compound; space group; functional; result
Cd3Mg2SeTe4; R3m; PET-OMat-S (machine-learned potential); "G_VRH 12.13 GPa; Young's modulus (Voigt–Reuss–Hill average) 32.67 GPa; elastic tensor component C11 55.24 GPa; elastic tensor component C12 27.18 GPa; elastic tensor component C13 23.60 GPa; elastic tensor component C33 61.42 GPa"
LiCdSBr; P3m1; PET-OMat-S (machine-learned potential); "G_VRH 11.16 GPa; Young's modulus (Voigt–Reuss–Hill average) 30.02 GPa; elastic tensor component C11 54.84 GPa; elastic tensor component C12 30.32 GPa; elastic tensor component C13 20.78 GPa; elastic tensor component C33 42.67 GPa"
WTiSiGe3; Amm2; PET-OMAD-S (machine-learned potential); "G_VRH 100.6 GPa; Young's modulus (Voigt–Reuss–Hill average) 247.7 GPa; ν_VRH 0.231; longitudinal sound velocity vl (polycrystalline) 5.673 km/s; transverse sound velocity vt of the polycrystalline aggregate 3.356 km/s; Debye temperature from elastic wave velocities 450.8 K"
K3F2Br; Immm; SevenNet-0 (machine-learned potential); "G_VRH 10.21 GPa; Young's modulus (Voigt–Reuss–Hill average) 26.28 GPa; ν_VRH 0.287; longitudinal sound velocity vl (polycrystalline) 3.732 km/s; transverse sound velocity vt of the polycrystalline aggregate 2.041 km/s; Debye temperature from elastic wave velocities 227.1 K"
Na2ZnSnCl6; R3; PET-MAD-S 1.6 (machine-learned potential); "G_VRH 6.17 GPa; Young's modulus (Voigt–Reuss–Hill average) 17.23 GPa; elastic tensor component C11 40.99 GPa; elastic tensor component C12 22.05 GPa; elastic tensor component C13 21.60 GPa; elastic tensor component C33 36.67 GPa"
KZnSb; F-43m; GGA-PBEsol; "G_VRH 11.24 GPa; Young's modulus (Voigt–Reuss–Hill average) 30.45 GPa; elastic tensor component C11 80.32 GPa; elastic tensor component C12 11.90 GPa; elastic tensor component C44 4.11 GPa; ν_VRH 0.354"
Mg4Cd2TeSe5; P1; SevenNet-0 (machine-learned potential); "G_VRH 15.35 GPa; Young's modulus (Voigt–Reuss–Hill average) 41.05 GPa; Γ-point frequency of the computational cell's topmost phonon branch 266.8 1/cm; enthalpy of mixing ΔH_mix from the Cc end members Mg2CdTe3 and Mg2CdSe3 9.800 meV atom⁻¹; ν_VRH 0.337; longitudinal sound velocity vl (polycrystalline) 3.933 km/s"
Pb3SnSe3S; Cm; GGA-PBEsol; "G_VRH 29.90 GPa; Young's modulus (Voigt–Reuss–Hill average) 75.85 GPa; Γ-point frequency of the computational cell's topmost phonon branch 175.0 1/cm; enthalpy of mixing ΔH_mix from the C2/m end members Pb3SnS4 and Pb3SnSe4 3.948 meV atom⁻¹; ν_VRH 0.268; longitudinal sound velocity vl (polycrystalline) 3.498 km/s"
In2Al2AsSb3; Pmm2; vdW-DF2; "G_VRH 21.67 GPa; Young's modulus (Voigt–Reuss–Hill average) 54.15 GPa; ν_VRH 0.250; empirical-model Hv 3.272 GPa; longitudinal sound velocity vl (polycrystalline) 3.828 km/s; transverse sound velocity vt of the polycrystalline aggregate 2.211 km/s"
CoPtSi2; Pmc21; PET-OMat-S (machine-learned potential); "G_VRH 82.81 GPa; Young's modulus (Voigt–Reuss–Hill average) 215.8 GPa; ν_VRH 0.303; longitudinal sound velocity vl (polycrystalline) 5.533 km/s; transverse sound velocity vt of the polycrystalline aggregate 2.942 km/s; Debye temperature from elastic wave velocities 411.4 K"
YIn3GaN5; R3m; PET-OMAD-S (machine-learned potential); "G_VRH 40.20 GPa; Young's modulus (Voigt–Reuss–Hill average) 109.4 GPa; elastic tensor component C11 204.3 GPa; elastic tensor component C12 98.95 GPa; elastic tensor component C13 81.67 GPa; elastic tensor component C33 242.4 GPa"
Cd4MgHgSe5Te; Cm; PET-OMat-S (machine-learned potential); "G_VRH 14.45 GPa; Young's modulus (Voigt–Reuss–Hill average) 38.86 GPa; ν_VRH 0.345; longitudinal sound velocity vl (polycrystalline) 3.358 km/s; transverse sound velocity vt of the polycrystalline aggregate 1.635 km/s; Debye temperature from elastic wave velocities 174.8 K"